First-principles data

Formula; Space group; System; Theory; ¹¹⁹Sn IS range over all sites [mm/s]; ¹¹⁹Sn quadrupole splitting [mm/s]
rhombohedral AgSn4Se8; R-3m; element: Sn; r2SCAN+rVV10; 0.84; 0.13